## Pt₂Si [I4/mmm], substrate-free layer, 1.83 nm thick, parallel to the (112) plane, conduction along [111̄] at 300 K, 9 atomic planes thick
r2SCAN results
remark: not checked against measurements
ballistic conductance per unit width for a Fermi level shift of -0.2 eV: 12.0 G₀/nm
ballistic conductance per unit width for a Fermi level shift of -0.1 eV: 12.1 G₀/nm
ballistic conductance per unit width for a Fermi level shift of +0.1 eV: 13.2 G₀/nm
ballistic conductance per unit width for a Fermi level shift of +0.2 eV: 13.2 G₀/nm

## Pt [Fm3̄m], substrate-free layer, 0.68 nm thick, parallel to the (111) plane, 3 atomic layers thick, top surface covered by an ordered nitrogen overlayer at 7.5 atoms nm⁻², T = 300 K, current ∥ [12̄1]
RPBE on rescaled PBEsol geometries results
remark: not checked against measurements
ballistic electrical conductance per unit transverse length: 8.95 G₀/nm
G_ballistic/A: 1.00 ×10¹⁵ S/m²
ballistic conductance per area normalized to the bulk value: 0.491
bulk-normalized conductivity (CRTA, same τ as bulk): 0.333
fraction of the adsorbate-free film's ballistic conductance along the same lattice direction: 0.585

## OsSi [Pm3̄m], substrate-free layer, 2.29 nm thick, parallel to the (110) plane, conduction along [11̄0] at 300 K, 11 atomic planes thick
RPBE on rescaled r²SCAN geometries results
remark: not checked against measurements
ballistic conductance per unit width for a Fermi level shift of -0.2 eV: 16.8 G₀/nm
ballistic conductance per unit width for a Fermi level shift of -0.1 eV: 15.2 G₀/nm
ballistic conductance per unit width for a Fermi level shift of +0.1 eV: 11.3 G₀/nm
ballistic conductance per unit width for a Fermi level shift of +0.2 eV: 12.2 G₀/nm

## Ta₂N [P3̄m1], substrate-free layer, 2.45 nm thick, parallel to the (0001) plane, slab of 15 atomic planes cleaved to leave Ta 1.26 Å above the underlying N plane on each face, conduction along [112̄0] at 300 K
PBEsol on rescaled r²SCAN geometries results
remark: not checked against measurements
ballistic conductance per unit width for a Fermi level shift of -0.2 eV: 21.5 G₀/nm
ballistic conductance per unit width for a Fermi level shift of -0.1 eV: 20.0 G₀/nm
ballistic conductance per unit width for a Fermi level shift of +0.1 eV: 17.4 G₀/nm
ballistic conductance per unit width for a Fermi level shift of +0.2 eV: 17.0 G₀/nm

## TaN [P-6m2], free-standing 3.03 nm thick (0001) film, 21 atomic layers, both faces Ta-terminated, 300 K, current along [1-100]
PBEsol on rescaled r²SCAN geometries results
remark: not checked against measurements; functionals differ widely on its moments
ballistic conductance per unit width for a Fermi level shift of -0.2 eV: 11.7 G₀/nm
ballistic conductance per unit width for a Fermi level shift of -0.1 eV: 10.9 G₀/nm
ballistic conductance per unit width for a Fermi level shift of +0.1 eV: 8.14 G₀/nm
ballistic conductance per unit width for a Fermi level shift of +0.2 eV: 7.10 G₀/nm

## Co [P6₃/mmc], substrate-free layer, 1.19 nm thick, parallel to the (0001) plane, 6 atomic layers thick, top surface covered by an ordered chlorine overlayer at 9.6 atoms nm⁻², T = 300 K, current ∥ [11̄00]
r²SCAN on rescaled PBEsol geometries results
remark: not checked against measurements; the adsorbed atoms are so close that they probably repel and overlap
ballistic conductance per unit width for a Fermi level shift of -0.2 eV: 14.5 G₀/nm
ballistic conductance per unit width for a Fermi level shift of -0.1 eV: 14.5 G₀/nm
ballistic conductance per unit width for a Fermi level shift of +0.1 eV: 16.0 G₀/nm
ballistic conductance per unit width for a Fermi level shift of +0.2 eV: 16.2 G₀/nm

## OsAl [Pm-3m], free-standing 4.03 nm thick (110) film, 19 atomic layers, 300 K, current along [1-10]
PBEsol on rescaled r²SCAN geometries results
remark: not checked against measurements
ballistic electrical conductance per unit transverse length: 47.9 G₀/nm
G_ballistic/A: 0.923 ×10¹⁵ S/m²
ballistic conductance per area normalized to the bulk value: 0.673
bulk-normalized conductivity (CRTA, same τ as bulk): 0.532

## MoP [P6̄m2], substrate-free layer, 3.02 nm thick, parallel to the (0001) plane, 19-atomic-layer slab, Mo termination on both surfaces, ordered N overlayer adsorbed on the upper one at a coverage of 5.5 atoms/nm², 300 K, current ∥ [11̄00]
r2SCAN results
remark: not checked against measurements
ballistic electrical conductance per unit transverse length: 19.8 G₀/nm
G_ballistic/A: 0.509 ×10¹⁵ S/m²
ballistic conductance per area normalized to the bulk value: 0.858
bulk-normalized conductivity (CRTA, same τ as bulk): 0.570
fraction of the adsorbate-free film's ballistic conductance along the same lattice direction: 0.878